DFT results

1. TaKSe₂ (space group #194): LDA hole effective mass (harmonic mean over directions) 0.498 m_0, shear modulus (VRH average) 46.90 GPa, polycrystalline Young's modulus (Hill) 115.8 GPa, second-order elastic constant C11 134.5 GPa, second-order elastic constant C12 43.07 GPa